Computed values

clean (001) face of TiSi2 in the C54 structure, C atom (bonded to 3 H and N; one of 4 alike) of intact adsorbed Hf(NEtMe)4, coverage 0.64 per nm²
functional: r2SCAN on r2SCAN+rVV10 geometries
remark: the thin slab distorts; the surface is metastable, as it has a lower form
ground-state QTAIM charge of C: 0.31 e
C Bader charge (core-hole state, incl. hole charge): -0.82 e
ΔN_Bader of the adsorbate (core-hole state minus ground state, overestimates charge transfer): 0.49
range of initial-state C 1s core-level shifts among like atoms (max − min): 0.48 eV

bare TiN(100) surface, C atom (in CH3; bonded to 3 H, and to Ti of the surface; one of 2 alike) of the adsorbed product of the step AlMe2* → AlMe* + Me* (earlier: AlMe3 monomer dissociates at its bond to Me), coverage 0.86 per nm²
functional: r2SCAN on r2SCAN+rVV10 geometries
remark: the program warned about the relaxation's electronic state; the product may have lower forms
ground-state QTAIM charge of C: -0.44 e
C Bader charge (core-hole state, incl. hole charge): -1.21 e
ΔN_Bader of the adsorbate (core-hole state minus ground state, overestimates charge transfer): 0.60
range of initial-state C 1s core-level shifts among like atoms (max − min): 0.06 eV